* CoCu₂ (C2/m): PBEsol volume 11.1 Å³/atom
* OSc₄Se₃ (Cmmm), in the unit cell of Sc₄CSe₃: PBEsol (remark: doubtful: the average over energy may be far from the value at the Fermi level itself, and can even change the other way) density of states within about 0.2 eV of the Fermi level 0.439 states/eV per atom
* Cu₂O₂Sr (I4₁/amd): PBEsol lowest optical phonon at the zone centre (negative if imaginary) 51.95 cm⁻¹, mean lattice thermal conductivity at 300 K 2.262 W/(m K), lattice thermal conductivity across the c axis at 300 K 2.131 W/(m K), lattice thermal conductivity along the c axis at 300 K 2.523 W/(m K), mean lattice thermal conductivity at 300 K with a single isotope of each element 2.269 W/(m K)
* MoNbS₈Ta₂ (Pmm2): r2SCAN+D3(BJ) lowest optical phonon at the zone centre (negative if imaginary) 22.54 cm⁻¹
* orthorhombic tridymite (O₂Si) (C222₁), uniaxial strain ε = -0.8% along [100]: non-SCC DFTB (tight binding) energy relative to the unstrained cell 0.129 meV/atom, uniaxial stress, positive in tension -0.370 GPa
* Li₂PbSe₃ (Imm2): PBEsol calculated band gap 0.45 eV
* GaAl4As2Bi3 (I-4m2), on the lattice of GaAl4As2Sb3: HSE06 calculated smallest direct gap 0.971 eV
* ORb₆Te₂ (Fm3̄m): MACE-MPA-0 (machine-learned potential) volume 39.6 Å³/atom
* Ba₂CuFO₂ (R3̄m), +2% biaxial strain parallel to (0001), zero out-of-plane strain: r²SCAN calculated smallest direct gap 2.490 eV
* chalcopyrite LiInS2 (I-42d): r²SCAN lowest optical phonon at the zone centre (negative if imaginary) 88.04 cm⁻¹
* AsBaGeRh₂ (I4mm), (001)-plane biaxial strain: +1.5%: r²SCAN (remark: without LO-TO splitting) top optical phonon 248 cm-1
* B₂GaInN₄ (Amm2), uniaxial strain ε = +3.6% along [010]: r²SCAN (remark: without LO-TO splitting) top optical phonon 931 cm-1
* LaSn (Cmcm): HSE06 energy of formation -0.95 eV/atom
* Nb4Rh (R-3m): rMGGAC density of states within about 0.2 eV of the Fermi level 0.789 states/eV per atom
* Br₂CsF₂Rb (I4mm): optPBE-vdW hole mass (harmonic mean over directions) 2.595 m_e, shear modulus (Hill average) 7.14 GPa, Young's modulus (Hill average) 19.15 GPa, elastic constant C11 29.22 GPa, elastic constant C12 14.02 GPa
* AsGaIn₂N₂ (P3m1), sheared by +4.5% between the [11̄00] and [112̄0] axes: HSE06 density of states within about 0.2 eV of the Fermi level 0.050 states/eV per atom, energy relative to the unstrained cell 5.620 meV/atom, shear stress 2.397 GPa
* Ga4Te3Se (P3m1): r2SCAN+D3(BJ) calculated band gap 0.75 eV
* MoNi2Al (P4/mmm), +3% shear strain between [110] and [001]: HSE06 density of states within about 0.2 eV of the Fermi level 0.597 states/eV per atom, mean Fermi velocity 4.515 10⁵ m/s, energy relative to the unstrained cell 4.990 meV/atom, shear stress 4.423 GPa
* pyrophyllite dehydroxylate (Al₂O₁₁Si₄), (001)-plane biaxial strain: +1.5%: HSE06+D3(BJ) lowest optical phonon at the zone centre (negative if imaginary) 93.02 cm⁻¹
* Al₃CaOs₂ (P4/mmm): HISS elastic constant C33 140.0 GPa, elastic constant C44 90.43 GPa, Poisson's ratio (Hill average) 0.211, longitudinal speed of sound in a polycrystal 5.328 km/s, transverse speed of sound in a polycrystal 3.226 km/s, elastic Debye temperature 417.9 K
* Rb2AgInBr4 (P2/m): r2SCAN+rVV10+SOC volume 34.1 Å³/atom
* Ag₂CaP₂Sr (P3̄m1): r²SCAN energy of formation -0.87 eV/atom
* trigonal BaSi2 (P-3m1), at 1 GPa: PBEsol elastic Debye temperature 349.2 K; vs expt.: BaSi2 (Pnma) at ambient pressure: Debye temperature 260 K
* BiRbTe₂ (R3̄m): PET-OMat-S (machine-learned potential) volume 40.0 Å³/atom